DFT results

Sn3Pb3S2Se4 [C2] by r2SCAN+SOC → calculated band gap 0.0 eV
BaSr2MgO [P4/mmm] by DFT (r2SCAN) → density of states within about 0.2 eV of the Fermi level 0.599 states/eV per atom